We ran r2SCAN+rVV10 on CaMgP$_{8}$ in P$\bar{1}$, No. 2 and found that its bulk modulus is 59 GPa.
When EuPt$_{2}$Si$_{2}$ in I4/mmm, No. 139 is calculated with r²SCAN, the density is 11.16 g/cm³, the energy above competing phases is 73 meV/atom, the cohesive energy is 5.57 eV/atom and the states at Fermi level is 0.67 per eV per atom.